PET-OMat-S (machine-learned potential) gives a neutral Hg monovacancy (V_Hg) in ordered Hg0.5Cd0.5Se0.5Te0.5 [R3m] (vs. pure elements, 28 atoms/cell) an E_f of 1.82 eV.

DFT (LDA) predicts that a neutral Ti monovacancy (V_Ti) in TiSnSe4 [P-3m1] (vs. pure elements, 24 atoms/cell) (remark: doubtful: it includes the strain energy of another functional's geometry) has an E_f of 5.10 eV.

DFT (LDA) predicts that TaSnSe4 [P2/m] (remark: doubtful: it includes the strain energy of another functional's geometry) has an E_form of -0.53 eV atom⁻¹.

DFT-PBEsol predicts that a neutral Si vacancy (site 1 of 10) in Sn2Si5 [R3m] (42-atom cell) has a density of electronic states g(E) within roughly 0.4 eV on either side of the Fermi level of 0.178 states/eV per atom.